With the relaxation of a second structure type (r2SCAN+rVV10), we obtain for chalcopyrite silver indium sulfide a ΔEg (DFT) for the transition to the α-NaFeO2-type phase of -0.44 eV and a relative volume change on going to the α-NaFeO2-type phase of -19.0 %.